Computed values

At the hybrid DFT (HSE06) level, Ti_Sb in monoclinic SbFeO2F2 (#15) (1 of 6 replaced) shows a calculated largest energy gap near the Fermi level of 1.481 eV, a calculated energy gap between occupied and unoccupied states of 0.180 eV, a total spin moment m_s of the cell of 1 μ_B and a largest local spin magnetic moment μ_spin of 4.291 μ_B.

According to hybrid DFT (HSE06), a neutral Se-on-Hg antisite in Tl2HgSe2 (P21/c) (30-atom cell) has a calculated largest energy gap near the Fermi level of 0.868 eV and a calculated energy gap between occupied and unoccupied states of 0.000 eV.

At the vdW-DF3-opt2 level, an isolated sheet of germanium telluride (GeTe) shows a calculated largest energy gap near the Fermi level of 1.041 eV and a calculated energy gap between occupied and unoccupied states of 1.041 eV.

At the r2SCAN+D3(BJ) level, neutral Al_In (site 3 of 4) in orthorhombic ordered In0.625Al0.375As (#16) (simulation box of 32 atoms) shows a calculated largest energy gap near the Fermi level of 1.095 eV and a calculated energy gap between occupied and unoccupied states of 1.095 eV.

According to DFT (r2SCAN), Fe_Mn in ilmenite-type CoMnO3 (1 of 8 replaced) has a calculated largest energy gap near the Fermi level of 0.533 eV.

According to HISS+SOC, neutral O_i in monoclinic ordered HfSe1.5Te0.5 (#6) (simulation box of 24 atoms) has a calculated largest energy gap near the Fermi level of 1.075 eV and a calculated energy gap between occupied and unoccupied states of 1.075 eV.

Measurements on In2S3 (β, I41/amd) find a band gap of 2.1 eV (indirect). At the evGW0@r2SCAN level, corundum-type indium(III) sulfide shows a calculated largest energy gap near the Fermi level of 1.305 eV and a calculated energy gap between occupied and unoccupied states of 1.305 eV.

According to vdW-DF-C09, orthorhombic CaLaAgSe3 (#63) has a calculated largest energy gap near the Fermi level of 1.512 eV and a calculated energy gap between occupied and unoccupied states of 1.512 eV.

According to hybrid DFT (HSE06), neutral V_K in monoclinic ordered K0.4Li0.6I (#12) (simulation box of 30 atoms) has a calculated largest energy gap near the Fermi level of 4.921 eV and a calculated energy gap between occupied and unoccupied states of 0.000 eV.

At the HSE12s level, Cu substituting for Ni in NiSnO3 (R3c) (1 in 8) (remark: doubtful) shows a calculated largest energy gap near the Fermi level of 3.118 eV.

At the LC-ωPBE level, neutral S_Sn in triclinic PbSnSTe (#2) (simulation box of 32 atoms) (remark: doubtful: the k-mesh, or the interpolation on it, may be too coarse) shows a calculated largest energy gap near the Fermi level of 2.828 eV and a calculated energy gap between occupied and unoccupied states of 2.828 eV.

At the DD-RSH-CAM level, orthorhombic Mg2SnZnO4 (#25) shows a calculated largest energy gap near the Fermi level of 2.256 eV and a calculated energy gap between occupied and unoccupied states of 2.256 eV.

According to r2SCAN+D4, Sb_S (next to 2 Ac, 1 La and 3 Rb) in monoclinic Rb2AcLaS4 (#10) (1 of 16 replaced) has a calculated largest energy gap near the Fermi level of 1.416 eV and a calculated energy gap between occupied and unoccupied states of 0.489 eV.

At the r2SCAN+D3(BJ) level, K substituting for Sr in SrCa2WN4 (Pmn21) (1 in 4) shows a calculated largest energy gap near the Fermi level of 3.042 eV and a calculated energy gap between occupied and unoccupied states of 0.000 eV.

At the hybrid DFT (HSE06) level, tetragonal Rb3NiF7 (#127) shows a calculated largest energy gap near the Fermi level of 2.864 eV and a calculated energy gap between occupied and unoccupied states of 2.864 eV.

Experiment gives undoped BP (zinc blende, F-43m) a band gap of 2.0 eV. At the GFN1-xTB (tight binding) level, neutral P_i in wurtzite boron phosphide (simulation box of 36 atoms) (remark: doubtful) shows a calculated largest energy gap near the Fermi level of 1.429 eV.

According to r2SCAN+D3(BJ), Ga_Cd (next to 3 S and 1 Se) in monoclinic Cd2Zn4S5Se (#6) (1 of 4 replaced) has a calculated largest energy gap near the Fermi level of 1.607 eV and a calculated energy gap between occupied and unoccupied states of 0.000 eV.

At the HSEsol level, neutral V_O in tetragonal Rb4IrO4 (#87) (simulation box of 36 atoms) (remark: not the ground state; doubtful) shows a calculated largest energy gap near the Fermi level of 0.547 eV.

According to hybrid DFT (HSE06), Sb_Se in orthorhombic SrLaAgSeTe2 (#63) (1 of 6 replaced) has a calculated largest energy gap near the Fermi level of 1.240 eV and a calculated energy gap between occupied and unoccupied states of 0.000 eV.

At the hybrid DFT (HSE06) level, a neutral Al-on-In antisite (site 1 of 2) in ScIn2Al3N6 (Cm) (36-atom cell) shows a calculated largest energy gap near the Fermi level of 3.074 eV and a calculated energy gap between occupied and unoccupied states of 3.074 eV.

According to r2SCAN+rVV10, monoclinic In4GaAl2N7 (#8) has a calculated largest energy gap near the Fermi level of 0.934 eV and a calculated energy gap between occupied and unoccupied states of 0.934 eV.

According to r2SCAN+D3(BJ)-ATM, neutral H_i in orthorhombic Cs2TiP2 (#72) (simulation box of 30 atoms) has a calculated largest energy gap near the Fermi level of 0.463 eV and a calculated energy gap between occupied and unoccupied states of 0.463 eV.

According to DD-RSH-CAM, Ge substituting for Al in Li5AlS4 (P21/m) (1 in 4) has a calculated largest energy gap near the Fermi level of 2.314 eV, a calculated energy gap between occupied and unoccupied states of 1.616 eV, a total spin moment m_s of the cell of 1 μ_B and a largest local spin magnetic moment μ_spin of 0.195 μ_B.

At the hybrid DFT (HSE06) level, P_O (site 2 of 3) in monoclinic CsLi2H3O3 (#11) (with 16.7% phosphorus) shows a calculated largest energy gap near the Fermi level of 1.737 eV, a calculated energy gap between occupied and unoccupied states of 1.378 eV, a total spin moment m_s of the cell of 1 μ_B and a largest local spin magnetic moment μ_spin of 0.117 μ_B.